Computed values

When H2 on B/Ir(111) at an B precoverage of 23.3 atoms/nm² (simulation cell of 1.03 nm² in the surface plane) is calculated with rev-vdW-DF2 (remark: the search may have missed a lower arrangement of the layer), the H-H bond length within the adsorbate is 0.75 Å.